crystal & space group & case & method & plasma energy of the free electrons [eV] \\
\hline
Ni$_2$SbTe & #187 & - & r2SCAN+rVV10, from the optical spectrum & 5.47 \\
SrSn$_3$Sb$_4$ & #221 & wavelength: 633, thickness: 10 & PBE, from the optical spectrum & 4.84 \\
ScNiGa$_5$ & #123 & - & r2SCAN+rVV10, from the optical spectrum & 5.74 \\
CaCdSn$_2$ & #123 & wavelength: 532, thickness: 10 & PBEsol, from the optical spectrum & 7.01 \\
CaMgCd & #129 & - & r2SCAN, from the optical spectrum & 5.55 \\
In$_3$TaF$_6$ & #2 & wavelength: 633, thickness: 10 & r2SCAN, from the optical spectrum & 2.51 \\
PdAsSe & #198 & - & r2SCAN, from the optical spectrum & 3.56 \\
HgI$_3$ & #59 & - & r2SCAN+D4, from the optical spectrum & 3.60 \\